First-principles data

| crystal | case | functional | remark | result |
|---|---|---|---|---|
| adsorbate-free W (110) facet | surface W atom (bonded to 10 W, and to N of the adsorbate; 0.2 Å above the adsorbate-free surface's top heavy atom; one of 3 alike) beside intact adsorbed SiH(NMe2)3, coverage = 0.88/nm2 | PBEsol ΔSCF on r2SCAN+rVV10 geometries | its lab check passed, but had no case like this; at best metastable, as a reacted form is lower | core-level W 4f7/2 binding energy (from the Fermi level, calibrated to one measured line) 31.36 eV; core-level W 4f7/2 binding-energy shift (relative to the substrate's own line) -0.03 eV |
| bare Rh(111) | W atom (in Cl3W; bonded to 3 Cl, and to 4 Rh of the surface) of the adsorbed product of the step WCl4* → WCl3* + Cl* (earlier: WCl5 dissociates at its bond to Cl), coverage 1.01 per nm² | RPBE ΔSCF on r2SCAN+rVV10 geometries | its lab check passed, but had no case like this; its calibration, in a metal, may not carry over; the product may have lower forms; less sure for a transition metal in a compound | core-level W 4f7/2 binding energy (from the Fermi level, calibrated to one measured line) 32.32 eV |
| W(001)/Hf0.5Zr0.5O2/W(001) heterostructure with Hf0.5Zr0.5O2 in the orthorhombic phase | W atom (bonded to 8 W at 2.51 to 3.32 Å and 2 Hf at 3.04 to 3.53 Å; 2.0 Å from the defect's centre; in the electrode's outer plane that the polarization points towards) at an O vacancy (2.0 Å into the orthorhombic Hf0.5Zr0.5O2 from the electrode's outer plane that the polarization points towards) in a stack | PBEsol ΔSCF on r2SCAN geometries | atoms' shifts narrowly missed their lab check; one small model of the interface | core-level W 4f7/2 binding energy (from the Fermi level, calibrated to one measured line) 30.76 eV; core-level W 4f binding-energy shift (relative to the mean line inside the electrode without the defect) -0.27 eV; initial-state part of the W 4f shift (relative to the mean line inside the electrode without the defect) -0.10 eV; final-state (screening) part of the W 4f shift (relative to the mean line inside the electrode without the defect) -0.17 eV |
| adsorbate-free Mo (110) facet | W atom (bonded to 5 Cl, and to 2 Mo of the surface) of intact adsorbed WCl5, coverage = 0.89/nm2 | r2SCAN ΔSCF on r2SCAN+rVV10 geometries | its lab check passed, but had no case like this; its calibration, in a metal, may not carry over; at best metastable, as a reacted form is lower; less sure for a transition metal in a compound | core-level W 4f7/2 binding energy (from the Fermi level, calibrated to one measured line) 31.60 eV |
| bare GaN(10-10) | W atom (in C6O5W; bonded to 6 C, and to Ga of the surface) of reacted W(CO)6 (split into C6O5W (on Ga and N) and O (on Ga)), coverage 1.01 per nm² | r2SCAN ΔSCF on r2SCAN+rVV10 geometries | its lab check passed, but had no case like this; its calibration, in a metal, may not carry over; other products may be lower; less sure for a transition metal in a compound | core-level W 4f7/2 binding energy (from the vacuum level of the adsorbate-free surface, calibrated to one measured line) 36.71 eV |
| bare Al(111) | W atom (in F5W; bonded to 5 F, and to Al of the surface) of the adsorbed product of the step WF6 → WF5* + F*, coverage 0.91 per nm² | PBEsol ΔSCF on r2SCAN+rVV10 geometries | its lab check passed, but had no case like this; its calibration, in a metal, may not carry over; the product may have lower forms; less sure for a transition metal in a compound | core-level W 4f7/2 binding energy (from the Fermi level, calibrated to one measured line) 32.71 eV |